Calculated properties

Compound & Symmetry & System & Theory & Remark & Result \\
\hline
gaseous CHCl2Br & - & name: bromodichloromethane & G0W0@ωB97X-D3(BJ)//ωB97X-D3(BJ) & not checked against measurements & BE of occupied level 7 (levels counted from the highest, degeneracies grouped) 21.2 eV; BE of occupied level 8 (levels counted from the highest, degeneracies grouped) 25.3 eV; BE of occupied level 9 (levels counted from the highest, degeneracies grouped) 25.6 eV; BE of occupied level 10 (levels counted from the highest, degeneracies grouped) 28.7 eV \\
Co(tmeda)Cl2 adsorbed on Co/Si-terminated CoSi2(110) & - & tmeda: tetramethylethylenediamine & rev-vdW-DF2 & some starts fell apart, so it may be short-lived & minimum bond length from adsorbed-species cobalt to surface silicon 2.28 Å; minimum bond length from adsorbed-species chlorine to surface cobalt 2.36 Å; r(Co–N) within the adsorbate 2.26 Å; r(C–N) within the adsorbate 1.48 Å; intramolecular C–C bond length of the adsorbed species 1.52 Å; r(Co–Cl) within the adsorbate 2.26 Å \\
silver adatom on rhodium (110) & - & - & transition-state theory on r²SCAN+rVV10 with PBEsol's prefactor & this method missed its lab check on barriers; the slab's magnetism may be an artefact & adatom hop rate per path along the easy diffusion direction at 25 °C 130000 s⁻¹; adatom hop rate per path along the easy diffusion direction at 100 °C 3.5e+06 s⁻¹; adatom hop rate per path along the easy diffusion direction at 250 °C 1.6e+08 s⁻¹; adatom hop rate per path along the easy diffusion direction at 400 °C 1.3e+09 s⁻¹ \\
aqueous-phase scission of the germanium–oxygen bond in Ge(OH)$_{3}$-OGe(OH)$_{3}$ (a molecular model for GeO$_{2}$) by H$_{3}$PO$_{4}$ & - & 4 further explicit waters, etchant at 1 mol/L, associative path & PBE0-D3(BJ)/SMD//B3LYP-D4 & this method missed its lab check & Gibbs free energy of the reactant complex relative to the separated reactants at 25 °C -1.6 kJ/mol; ΔG$_{TS1}$ relative to the sum of the isolated reactants (Ge–O bond making, T = 25 °C) 28.1 kJ/mol; ΔG for forming the first intermediate, an adduct, from the separate reactants at 25 °C 16.4 kJ/mol; TS2 free energy referenced to the free reactants (H-transfer step, T = 25 °C) 23.0 kJ/mol; G$_{rel}$ of intermediate 2 (adduct, 25 °C, reference: reactants at infinite separation) 22.3 kJ/mol; ΔG‡ for Ge-O bond cleavage via TS3 measured from the separated reactants at 25 °C 26.2 kJ/mol \\
amorphous mixed oxide of indium, gallium and zinc in the atomic proportions 4:1:1 & - & O atom (bonded to 4 In; 2.79 Å from the defect) at an O vacancy (charge +2; the missing O was bonded to 2 In and 1 Ga; nearest metals In at 2.5 Å, Ga at 2.6 Å, In at 2.6 Å, In at 3.2 Å and In at 3.5 Å) & LAK on r²SCAN geometries & such values missed their lab check; a learned potential made the glass & C_Q (e²qQ/h) of ¹⁷O -2.08 MHz \\
amorphous mixed oxide of indium, gallium and zinc in the atomic proportions 1:2:1 & - & O atom (neighbours Ga at 1.84 Å (which has 3 O), Zn at 1.88 Å (4 O), In at 2.04 Å (6 O); 3.01 Å from the defect) at an O vacancy holding one H (charge 0; as H on metal; the missing O was bonded to 2 Ga and 1 Zn; nearest metals Zn at 1.7 Å, Ga at 1.9 Å, Ga at 1.9 Å, Ga at 3.1 Å and Zn at 3.3 Å) & HSE06 on r²SCAN geometries & not checked against measurements; a learned potential made the glass; it may ionize in a larger cell; this form is never the stable one in HSE06 & ¹⁷O a$_{iso}$ -85.0 MHz; smallest-magnitude principal component of the oxygen-17 hyperfine interaction -76.0 MHz; intermediate-magnitude ¹⁷O A-tensor principal component -77.0 MHz; largest-magnitude principal value of the ¹⁷O hyperfine tensor -102 MHz \\
solution-phase Si-Si bond oxidation of Si(SiH$_{3}$)$_{3}$-SiH$_{3}$ (Si cluster model, oxidizer: H$_{2}$SO$_{5}$, solvent: water) & - & 3 further explicit waters, etchant at 1 mol/L, its parts already together, one-step oxidation & LC-ωPBE-D3(BJ)/SMD//B3LYP-D4 & this method missed its lab check & Gibbs free energy of the reactant complex relative to the separated reactants at 25 °C 33.0 kJ/mol; relative Gibbs energy of the TS referenced to separated reactants (2 Si-O bonds formed, Si-Si bond broken, O-O bond broken, 2 H transferred, 25 °C) 146.7 kJ/mol; Gibbs energy ΔG of the post-reactive complex relative to the reactants at infinite separation (25 °C) -446.4 kJ/mol \\
reaction Ru(dmbd)(CO)3* → Ru(CH3C(CH2)C(CH2)CH2)(CO)3* + H* on Ru(10-15) & - & dmbd: 2,3-dimethylbutadiene & harmonic transition-state theory on r²SCAN+rVV10//rev-vdW-DF2 & the same calculation in rev-vdW-DF2 missed its lab check on barriers; it probably has a faster way to split & log10(k$_{1}$/s⁻¹), forward step, T = 200 °C 9.5; log10(k$_{1}$/s⁻¹), forward step, T = 300 °C 10.1; log10(k$_{1}$/s⁻¹), forward step, T = 400 °C 10.4; log10 of the reverse rate constant in s⁻¹ at 300 °C, per site at unit coverages 6.5 \\
monoclinic (P21/c) HfO2 with Ca on 3.12% of the cation sites and Mo on 3.12% of the cation sites & - & stress-free, one quasi-random Hf30CaMoO64 cell & HSE06 on r²SCAN+rVV10 geometries & not checked against measurements & total energy relative to the ferroelectric orthorhombic phase (Pca21) -60.9 meV per formula unit \\
orthorhombic Cu$_{3}$Sn & Pmmn, no. 59 & (010) cleavage, D0a structure, axes b < c < a, cut between atomic planes 2.14 Å apart, with Cu and Sn outermost on both sides & r²SCAN+rVV10 on r²SCAN geometries & not checked against measurements & ideal work of separation to form two surfaces relaxed with (1×1) periodicity 2.63 J/m2; unrelaxed work of separation (both surfaces combined) 2.79 J/m2; peak cohesive stress in unrelaxed cleavage, approximated by the stress at r2SCAN's peak-stress opening 18.5 GPa \\
P_S in free-standing monolayer 2H-MoS$_{2}$ under 2% biaxial tensile strain & - & - & HSE06 & - & q at E$_{F}$ = E$_{VBM}$ + E$_{g}$/2 -1 e; largest stable q (signed) 0.00 e; minimum stable charge state -1 e \\
gas-phase reaction LaCp2(nPr) → LaCp2 + nPr & - & - & ωB97M-V//PBE0-D3(BJ) & not checked against measurements & ΔG (700 K, 1 bar) 129 kJ/mol \\